DFT results

crystal, theory, remark, result
"BiAl₀.₇₅Sc₀.₂₅O₃–CaGeO₃ heterointerface, pseudomorphic on LaAlO₃(001)", a dielectric-dependent hybrid + SOC, -, ΔEv (BiAl₀.₇₅Sc₀.₂₅O₃ relative to CaGeO₃) 1.45 eV; calculated band gap Eg of BiAl₀.₇₅Sc₀.₂₅O₃ 3.27 eV; calculated band gap Eg of CaGeO₃ 4.29 eV
"ZnMgSe (Zn fraction 0.75)–InAlP (In fraction 0.125) heterointerface, pseudomorphic on GaAs₀.₆₈₇₅P₀.₃₁₂₅(110)", HSE06 + SOC, -, ΔEv (Zn₀.₇₅Mg₀.₂₅Se relative to In₀.₁₂₅Al₀.₈₇₅P) -0.221 eV; calculated band gap Eg of Zn₀.₇₅Mg₀.₂₅Se 2.54 eV; calculated band gap Eg of In₀.₁₂₅Al₀.₈₇₅P 2.17 eV
SrSnO3/AgNbO3 on KTaO3(001), a dielectric-dependent hybrid + SOC, -, ΔEv (SrSnO₃ relative to AgNbO₃) -1.40 eV; calculated band gap Eg of SrSnO₃ 4.52 eV; calculated band gap Eg of AgNbO₃ 2.25 eV
"In₀.₆₂₅Ga₀.₃₇₅As₀.₆₈₇₅P₀.₃₁₂₅–In₀.₅Al₀.₅As₀.₃₇₅P₀.₆₂₅ heterointerface, pseudomorphic on InP(001)", HSE06 + SOC, -, ΔEv (In₀.₆₂₅Ga₀.₃₇₅As₀.₆₈₇₅P₀.₃₁₂₅ relative to In₀.₅Al₀.₅As₀.₃₇₅P₀.₆₂₅) 0.317 eV; calculated band gap Eg of In₀.₆₂₅Ga₀.₃₇₅As₀.₆₈₇₅P₀.₃₁₂₅ 0.810 eV
"In₀.₁₂₅Al₀.₃₁₂₅Ga₀.₅₆₂₅As–ZnSeTe (Te fraction 0.1875) heterointerface, pseudomorphic on Ge(110)", HSE06 + SOC, -, ΔEv (In₀.₁₂₅Al₀.₃₁₂₅Ga₀.₅₆₂₅As relative to ZnSe₀.₈₁₂₅Te₀.₁₈₇₅) 0.506 eV; calculated band gap Eg of In₀.₁₂₅Al₀.₃₁₂₅Ga₀.₅₆₂₅As 1.58 eV; calculated band gap Eg of ZnSe₀.₈₁₂₅Te₀.₁₈₇₅ 2.02 eV
β-In0.25Ga1.75O3/β-AlGaO3 on β-Ga2O3(010), a dielectric-dependent hybrid + SOC, this method failed a lab check: barrier for holes, ΔEv (β-In₀.₂₅Ga₁.₇₅O₃ relative to β-AlGaO₃) -0.0173 eV
"β-Al₀.₂₅In₀.₅Ga₁.₂₅O₃–β-AlIn₀.₅Ga₀.₅O₃ heterointerface, pseudomorphic on β-Al₀.₅In₀.₅GaO₃(010)", a dielectric-dependent hybrid + SOC, this method failed a lab check: barrier for holes, ΔEv (β-Al₀.₂₅In₀.₅Ga₁.₂₅O₃ relative to β-AlIn₀.₅Ga₀.₅O₃) 0.163 eV
"CaSnO₃–PbTiO₃ heterointerface, pseudomorphic on BaHf₀.₂₅Ti₀.₇₅O₃(001)", a dielectric-dependent hybrid + SOC, -, ΔEv (CaSnO₃ relative to PbTiO₃) -1.88 eV; calculated band gap Eg of CaSnO₃ 4.60 eV; calculated band gap Eg of PbTiO₃ 2.30 eV
"Ge–Al₀.₅₆₂₅Ga₀.₄₃₇₅As₀.₆₂₅P₀.₃₇₅ heterointerface, pseudomorphic on GaAs(110)", HSE06 + SOC, -, ΔEv (Ge relative to Al₀.₅₆₂₅Ga₀.₄₃₇₅As₀.₆₂₅P₀.₃₇₅) 1.07 eV; calculated band gap Eg of Ge 0.711 eV; calculated band gap Eg of Al₀.₅₆₂₅Ga₀.₄₃₇₅As₀.₆₂₅P₀.₃₇₅ 1.97 eV
"SrHfO₃–SrZr₀.₅Hf₀.₅O₃ heterointerface, pseudomorphic on SrZr₀.₅Hf₀.₅O₃(001)", a dielectric-dependent hybrid + SOC, -, ΔEv (SrHfO₃ relative to SrZr₀.₅Hf₀.₅O₃) 0.0165 eV; calculated band gap Eg of SrHfO₃ 6.44 eV; calculated band gap Eg of SrZr₀.₅Hf₀.₅O₃ 6.17 eV
"β-Ga₂O₃–β-Al₁.₂₅In₀.₂₅Ga₀.₅O₃ heterointerface, pseudomorphic on β-Ga₂O₃(010)", a dielectric-dependent hybrid + SOC, this method failed a lab check: barrier for holes, ΔEv (β-Ga₂O₃ relative to β-Al₁.₂₅In₀.₂₅Ga₀.₅O₃) 0.127 eV
GaN/Al0.5625Ga0.4375N on GaN(0001), HSE06 + SOC, this method failed a lab check: barrier for holes, ΔEv (GaN relative to Al₀.₅₆₂₅Ga₀.₄₃₇₅N) 0.346 eV
In0.3125Ga0.6875P/Hg0.25Zn0.75Se on Ge(110), HSE06 + SOC, -, ΔEv (In₀.₃₁₂₅Ga₀.₆₈₇₅P relative to Hg₀.₂₅Zn₀.₇₅Se) 0.156 eV; calculated band gap Eg of In₀.₃₁₂₅Ga₀.₆₈₇₅P 1.93 eV; calculated band gap Eg of Hg₀.₂₅Zn₀.₇₅Se 1.46 eV
"β-Al₀.₅In₀.₂₅Ga₁.₂₅O₃–β-Al₁.₅In₀.₂₅Ga₀.₂₅O₃ heterointerface, pseudomorphic on β-Al₀.₇₅Ga₁.₂₅O₃(010)", a dielectric-dependent hybrid + SOC, this method failed a lab check: barrier for holes, ΔEv (β-Al₀.₅In₀.₂₅Ga₁.₂₅O₃ relative to β-Al₁.₅In₀.₂₅Ga₀.₂₅O₃) 0.322 eV
CdSe/In0.1875Ga0.8125As0.25Sb0.75 on CdSe(110), HSE06 + SOC, -, ΔEv (CdSe relative to In₀.₁₈₇₅Ga₀.₈₁₂₅As₀.₂₅Sb₀.₇₅) -1.37 eV; calculated band gap Eg of CdSe 1.39 eV; calculated band gap Eg of In₀.₁₈₇₅Ga₀.₈₁₂₅As₀.₂₅Sb₀.₇₅ 0.293 eV
"Zn₀.₉₃₇₅Cd₀.₀₆₂₅S₀.₂₅Se₀.₇₅–AlP heterointerface, pseudomorphic on GaAs₀.₅P₀.₅(110)", HSE06 + SOC, -, ΔEv (Zn₀.₉₃₇₅Cd₀.₀₆₂₅S₀.₂₅Se₀.₇₅ relative to AlP) -0.0959 eV; calculated band gap Eg of Zn₀.₉₃₇₅Cd₀.₀₆₂₅S₀.₂₅Se₀.₇₅ 2.42 eV; calculated band gap Eg of AlP 2.17 eV
"β-(Al₀.₁₂₅Ga₀.₈₇₅)₂O₃–β-Al₀.₅In₀.₂₅Ga₁.₂₅O₃ heterointerface, pseudomorphic on β-Ga₂O₃(010)", a dielectric-dependent hybrid + SOC, this method failed a lab check: barrier for holes, ΔEv (β-(Al0.125Ga0.875)2O3 relative to β-Al0.5In0.25Ga1.25O3) -0.0689 eV
"GaPSb (Sb fraction 0.6875)–InAlP (In fraction 0.0625) heterointerface, pseudomorphic on In₀.₀₈₁Ga₀.₉₁₉As(110)", HSE06 + SOC, -, ΔEv (GaP₀.₃₁₂₅Sb₀.₆₈₇₅ relative to In₀.₀₆₂₅Al₀.₉₃₇₅P) 1.62 eV; calculated band gap Eg of In₀.₀₆₂₅Al₀.₉₃₇₅P 2.01 eV
"Ge–InAlP (In fraction 0.3125) heterointerface, pseudomorphic on Ge(110)", HSE06 + SOC, -, ΔEv (Ge relative to In₀.₃₁₂₅Al₀.₆₈₇₅P) 1.43 eV; calculated band gap Eg of Ge 0.716 eV; calculated band gap Eg of In₀.₃₁₂₅Al₀.₆₈₇₅P 2.17 eV
"InGaP (In fraction 0.4375)–Ge heterointerface, pseudomorphic on GaAs(110)", HSE06 + SOC, -, ΔEv (In₀.₄₃₇₅Ga₀.₅₆₂₅P relative to Ge) -1.00 eV; calculated band gap Eg of In₀.₄₃₇₅Ga₀.₅₆₂₅P 1.94 eV; calculated band gap Eg of Ge 0.711 eV
"InGaN (In fraction 0.375)–InAlN (In fraction 0.375) heterointerface, pseudomorphic on In₀.₃₇₅Ga₀.₆₂₅N(101̄0)", HSE06 + SOC, this method failed a lab check: barrier for holes, ΔEv (In₀.₃₇₅Ga₀.₆₂₅N relative to In₀.₃₇₅Al₀.₆₂₅N) 0.200 eV